Simulation summary

| compound | case | theory | remark | result |
|---|---|---|---|---|
| Ar at the Σ13 (510)[001] STGB in bcc Mo | one solute atom per 0.76 nm² | PBEsol | the same calculation in r2SCAN missed its lab check | energy change on moving the solute from a substitutional site in bulk Mo to the most stable segregation site -2.06 eV |
| chromium at the coincidence-lattice interface between the (001) faces of Mo and TiN | one solute atom per 0.79 nm², matched at 8:9 surface cells, rotated by 45°, TiN strained by -0.7% and -0.7% | r2SCAN | not checked against measurements; an idealized interface, with no sites tried inside the TiN | energy change on moving the solute from a substitutional site in bulk Mo to the most stable segregation site -0.91 eV |
| Pt at the Mo(110)/β-Si₃N₄(0001) coincidence interface | one solute atom per 1.05 nm², matched at 15:2 surface cells, rotated by 19.5°, Si3N4 strained by 3.6% and 1.5% | PBEsol | not checked against measurements; an idealized interface, with no sites tried inside the Si3N4 | energy change on moving the solute from a substitutional site in bulk Mo to the most stable segregation site -1.80 eV |
| ruthenium at the coincidence-lattice interface between Mo(110) and bcc Ta(110) | one solute atom per 0.63 nm², matched at 9:8 surface cells, rotated by 19.5°, Ta strained by 1.1% and 1.1% | PBEsol | not checked against measurements; an idealized interface, with no sites tried inside the Ta; an atom of the conductor has entered the other material | energy change on moving the solute from a substitutional site in bulk Mo to the most stable segregation site -1.19 eV |
| interfacial Cr at coincident Mo(110)/3C-SiC(111) (Si-terminated) | one solute atom per 0.84 nm², matched at 6:5 surface cells, rotated by 19.5°, SiC strained by 2.3% and 0.2% | r2SCAN | not checked against measurements; an idealized interface, with no sites tried inside the SiC | energy change on moving the solute from a substitutional site in bulk Mo to the most stable segregation site -0.32 eV |
| aluminum segregated at the Mo(110)∥Ti(0001) coincidence interface | most stable interstitial site that displaces no host atom, one solute atom per 1.05 nm², matched at 15:14 surface cells, rotated by 0.4°, Ti strained by 1.4% and -0.6% | r2SCAN | not checked against measurements; an idealized interface, with no sites tried inside the Ti; the partner has distorted; a lower, rearranged form isn't counted; may depend strongly on the coverage | solute segregation energy, referenced to a substitutional site in bulk Mo (negative values favour segregation) -0.55 eV |
| silver segregated at the Mo(110)∥Ru(0001) coincidence interface | substituting on the most open Mo site, one solute atom per 1.05 nm², matched at 15:16 surface cells, rotated by 24.7°, Ru strained by 3% and 0.9% | r2SCAN | not checked against measurements; an idealized interface, with no sites tried inside the Ru | solute segregation energy, referenced to a substitutional site in bulk Mo (negative values favour segregation) -0.57 eV |